With optB88-vdW, we obtain for a freestanding sheet of WMoS4 in Pmma, orthorhombic (1 layer thick) an IP of 6.08 eV.
Calculations on the (010) surface of SnSiO4 in Cmmm (6.4 Å film) with HSE06@PBE yield an IP of 8.85 eV.
Calculations on the (110) face of cubic strontium difluoride (d_slab = 6.0 Å) with HSE06@PBE yield an IP of 8.03 eV. When SrF2 (Fm-3m) is measured, the ionisation energy is 10.96 eV (printed as work function, counted from valence band top).
With GGA-PBEsol, we obtain for the (001) surface of tetragonal BaO2 in I4/mmm (13.5 Å film) an IP of 4.40 eV.
With r²SCAN, we obtain for the (10-10) face of wurtzite aluminium nitride in P63mc, hexagonal (d_slab = 10.8 Å) an IP of 5.85 eV. As measured, AlN (P63mc) has an ionisation energy of 9.5 eV (air-exposed epitaxial film, unchanged after sputter and anneal, synchrotron ARUPS).
Calculations on a freestanding sheet of Hf3TiSe8 with HSE yield an IP of 5.93 eV.
Calculations on the (11-20) face of InAlSb2 in R3m, rhombohedral (d_slab = 11.1 Å) with GGA-PBEsol yield an IP of 4.61 eV.
Calculations on the (11-20) face of Mg4SeTe3 in P3m1, trigonal (d_slab = 11.3 Å) with GGA-PBE yield an IP of 5.84 eV.